Task: estimate the HSE06 hybrid DFT result for CrCu2 (I4/mmm) (remark: not the ground state; doubtful).
Answer: average volume per atom 11.6 Å^3/atom

Q: What does DFT-LDA give for rhombohedral InGa₃Al₃P₇ (R3m)?
A: The directionally averaged hole effective mass (harmonic mean) is 0.338 m_0.

Task: estimate the HSE06 hybrid DFT result for Gd2MoO6 (I-42m).
Answer: net magnetization 1.56 μB/atom

Task: estimate the TASK result for rhombohedral TlGaF₆ (R-3) (remark: doubtful).
Answer: directionally averaged hole effective mass (harmonic mean) 2.926 m_0

Task: estimate the r2SCAN meta-GGA result for monoclinic Ni₃Pd₂CuSn₂ (Pm) (using the Ni₃Au₂CuSn₂ cell parameters).
Answer: DOS near EF (about ±0.2 eV) 0.583 states/eV per atom

Task: estimate the r2SCAN meta-GGA result for monoclinic BaZrS₄ (C2/c).
Answer: electron band mass 1.94 m_0

Q: What does DFT-LDA give for double perovskite Sr₂CaIrO₆ (remark: not the ground state)?
A: The computed energy band gap is 0.00 eV.

Q: What does r2SCAN meta-GGA give for orthorhombic SnSi₂O₆ (C222) (+2.4% (001) biaxial strain, out-of-plane dimension fixed)?
A: The computed energy band gap is 3.83 eV.

Q: What does PBEsol+SOC give for SrRu2Ge2 (I4/mmm)?
A: The computed energy band gap is 0.00 eV.

Q: What does HSE06 hybrid DFT give for hexagonal indium monoantimonide (InSb) (P6₃/mmc) (using the InAs cell parameters)?
A: The DOS near EF (about ±0.2 eV) is 0.302 states/eV per atom and the mean Fermi velocity ⟨vF⟩ is 11.20 10⁵ m/s.

Q: What does HSE06 hybrid DFT give for tetragonal Lu₂SnO (P4/nmm)?
A: The DOS near EF (about ±0.2 eV) is 0.092 states/eV per atom.

Q: What does Stillinger-Weber (force field) give for 15R-ZnS (R3m)?
A: The total energy with respect to the P3m1 structure is 0.00 meV atom⁻¹.